Mg at the symmetric (10-13)[1-210] tilt GB in Ru (hcp), substituting for Ru, 2.25 solute atoms per nm² / LAK + Landauer transport (remark: the same calculation in r2SCAN missed its lab check on pure metals' clean boundaries; may not be converged) / ΔRA relative to the clean boundary: 0.194 fΩ m² / areal resistance: 0.513 fΩ m² / mean electron reflectivity: 47.5 % / area-normalized Landauer conductance: 0.9265 ×10¹⁵ S/m²
molybdenum at a Σ5 (001) twist grain boundary in face-centered cubic iridium, substituting for Ir, 2.71 solute atoms per nm² / PBEsol with spin–orbit coupling + Landauer transport (remark: the same calculation in r2SCAN missed its lab check on pure metals' clean boundaries; may not be converged) / ΔRA relative to the clean boundary: 0.115 fΩ m² / areal resistance: 0.727 fΩ m² / mean electron reflectivity: 58.3 % / area-normalized Landauer conductance: 0.8021 ×10¹⁵ S/m²
Ti substituting for Ru at the Σ5 (210)[001] symmetric tilt grain boundary in CsCl-type RuAl, 2.51 solute atoms per nm² / LAK + Landauer transport (remark: the same calculation in r2SCAN missed its lab check on pure metals' clean boundaries; the solute changed the boundary's structure; may not be converged) / ΔRA relative to the clean boundary: 0.97 fΩ m² / areal resistance: 2.92 fΩ m² / mean electron reflectivity: 79.5 % / area-normalized Landauer conductance: 0.2724 ×10¹⁵ S/m²
interstitial H at a high-Σ asymmetric grain boundary in bcc Mo (Σ75, (3 -4 0)/(2 -11 10), 52.2°), site ranked 190 of 210 from the most stable by a learned potential, 0.67 solute atoms per nm² / LAK + Landauer transport (remark: the same calculation in r2SCAN missed its lab check on pure metals' clean boundaries) / ΔRA relative to the clean boundary: 0.004 fΩ m² / areal resistance: 1.00 fΩ m² / ⟨R⟩ for electrons impinging from the (3 -4 0) grain: 53.6 % / ⟨R⟩ for electrons impinging from the (2 -11 10) grain: 52.9 % / area-normalized Landauer conductance: 0.5311 ×10¹⁵ S/m²
Cu-for-Si substitution at the (101) twin boundary of MnP-structure NiSi, 0.99 solute atoms per nm² / LAK + Landauer transport (remark: the same calculation in r2SCAN missed its lab check on pure metals' clean boundaries; a lower structure may exist; may not be converged) / ΔRA relative to the clean boundary: 0.39 fΩ m² / areal resistance: 2.15 fΩ m² / mean electron reflectivity: 57.0 % / area-normalized Landauer conductance: 0.2656 ×10¹⁵ S/m²
Ru at the Σ3 (112)[1-10] symmetric tilt grain boundary in fcc Rh, substituting for Rh, 5.65 solute atoms per nm² / LAK + Landauer transport (remark: the same calculation in r2SCAN missed its lab check on pure metals' clean boundaries; the solute hardly binds there; the solute's site lies off the boundary plane; may not be converged) / ΔRA relative to the clean boundary: 0.066 fΩ m² / areal resistance: 0.414 fΩ m² / mean electron reflectivity: 49.1 % / area-normalized Landauer conductance: 1.187 ×10¹⁵ S/m²
Co at the symmetric Σ9 (221)[1-10] tilt GB in Cu (fcc), substituting for Cu, 1.3 solute atoms per nm² / r2SCAN + Landauer transport (remark: this method missed its lab check on pure metals' clean boundaries; the solute hardly binds there; the solute's site lies off the boundary plane; the functionals differ widely on the added resistance; what a magnetic solute adds depends strongly on the functional; may not be converged) / ΔRA relative to the clean boundary: 0.028 fΩ m² / areal resistance: 0.276 fΩ m² / mean electron reflectivity: 23.9 % / area-normalized Landauer conductance: 0.8665 ×10¹⁵ S/m²
silicon at a Σ5 (001) twist grain boundary in face-centered cubic aluminum, substituting for Al, 1.25 solute atoms per nm² / PBEsol + Landauer transport (remark: the same calculation in r2SCAN missed its lab check on pure metals' clean boundaries; the solute changed the boundary's structure; may not be converged) / ΔRA relative to the clean boundary: 0.009 fΩ m² / areal resistance: 0.231 fΩ m² / mean electron reflectivity: 26.3 % / area-normalized Landauer conductance: 1.136 ×10¹⁵ S/m²